{"formula": "AlAu3Pd4", "sg": "I4/mmm", "case": "(100) slab, 8.2 Å film", "xc": "r²SCAN", "surface energy [J/m2]": 1.4}
{"formula": "SrAuIn", "sg": "Pnma", "case": "(100) surface, 7.7 Å film", "xc": "r²SCAN+SOC", "remark": "doubtful: it includes the strain energy of another functional's geometry", "surface energy [J/m2]": 0.8}
{"formula": "Gd2B3C2", "sg": "Cmmm", "case": "(010) slab, 13.6 Å film", "xc": "r²SCAN", "surface energy [J/m2]": 3.0}
{"formula": "FeMn", "sg": "P-6m2", "case": "(11-20) slab, 4.9 Å film", "xc": "PET-OMat-S (machine-learned potential)", "remark": "doubtful", "surface energy [J/m2]": 2.7}
{"formula": "Sn3Ag2Au3", "sg": "P6_3/mcm", "case": "(10-11) slab, 11.2 Å film", "xc": "HSE", "remark": "doubtful: it includes the strain energy of another functional's geometry", "surface energy [J/m2]": 0.5}
{"formula": "GaFe3Ta2", "sg": "P6_3/mmc", "case": "(10-10) slab, 4.2 Å film", "xc": "SevenNet-l3i5 (machine-learned potential)", "surface energy [J/m2]": 2.2}
{"formula": "Cu8Pt", "sg": "I4/mmm", "case": "(001) slab, 5.4 Å film", "xc": "GGA-PBEsol", "surface energy [J/m2]": 1.9}
{"formula": "Sc3As2S", "sg": "Immm", "case": "(001) surface, 11.3 Å film", "xc": "HSE", "remark": "doubtful: it includes the strain energy of another functional's geometry", "surface energy [J/m2]": 1.5}
{"formula": "Cu2AgNi", "sg": "I4/mmm", "case": "(100) slab, 7.5 Å film", "xc": "HSE", "remark": "doubtful: it includes the strain energy of another functional's geometry", "surface energy [J/m2]": 1.3}
{"formula": "Ni2PdB", "sg": "Cmcm", "case": "(001) slab, 10.0 Å film", "xc": "r²SCAN", "surface energy [J/m2]": 2.2}
{"formula": "Cu2MgBa", "sg": "R-3m", "case": "(11-20) slab, 4.5 Å film", "xc": "HSE", "remark": "doubtful: it includes the strain energy of another functional's geometry", "surface energy [J/m2]": 0.6}
{"formula": "WZrMn2O8", "sg": "Cmmm", "case": "(010) slab, 10.5 Å film", "xc": "optB88-vdW", "remark": "not the ground state; doubtful: it includes the strain energy of another functional's geometry", "surface energy [J/m2]": 0.5}
{"formula": "Ba2CdAsBi", "sg": "Cmc21", "case": "(110) surface, 18.3 Å film", "xc": "PET-OMAD-S (machine-learned potential)", "surface energy [J/m2]": 0.6}
{"formula": "In2CuAgTe4", "sg": "I-42m", "case": "(100) slab, 6.3 Å film", "xc": "LDA", "remark": "doubtful: it includes the strain energy of another functional's geometry", "surface energy [J/m2]": 0.8}
{"formula": "post-perovskite MgGeO3", "sg": "Cmcm", "case": "(110) surface, 8.1 Å film", "xc": "SevenNet-0 (machine-learned potential)", "surface energy [J/m2]": 1.3}
{"formula": "Pt5AgZn6", "sg": "Cmmm", "case": "(010) surface, 12.0 Å film", "xc": "HSE", "remark": "doubtful: it includes the strain energy of another functional's geometry", "surface energy [J/m2]": 1.6}
{"formula": "GaNaSi", "sg": "P6_3/mmc", "case": "(11-20) slab, 4.1 Å film", "xc": "r²SCAN+D3(BJ)", "surface energy [J/m2]": 1.0}
{"formula": "Zr5Zn4Ga", "sg": "P4/mmm", "case": "(110) surface, 4.4 Å film", "xc": "LDA", "remark": "doubtful: it includes the strain energy of another functional's geometry", "surface energy [J/m2]": 1.8}
{"formula": "Zr4N", "sg": "Cmce", "case": "(110) slab, 5.6 Å film", "xc": "LDA", "remark": "doubtful: it includes the strain energy of another functional's geometry", "surface energy [J/m2]": 2.4}
{"formula": "HfGa2", "sg": "Cmmm", "case": "(100) surface, 3.9 Å film", "xc": "r²SCAN", "surface energy [J/m2]": 1.7}
{"formula": "ZrZn2Ge2", "sg": "Cmcm", "case": "(001) slab, 9.5 Å film", "xc": "HSE", "remark": "doubtful: it includes the strain energy of another functional's geometry", "surface energy [J/m2]": 1.3}
{"formula": "Sn4NiPd", "sg": "P4/mmm", "case": "(101) slab, 11.0 Å film", "xc": "HISS", "remark": "doubtful: it includes the strain energy of another functional's geometry", "surface energy [J/m2]": 0.7}
{"formula": "BiScCa2O6", "sg": "P2_1/c", "case": "(010) slab, 11.5 Å film", "xc": "r²SCAN", "surface energy [J/m2]": 1.3}
{"formula": "Sn3IrCa3", "sg": "C2/m", "case": "(001) slab, 14.3 Å film", "xc": "HSE", "remark": "doubtful: it includes the strain energy of another functional's geometry", "surface energy [J/m2]": 0.7}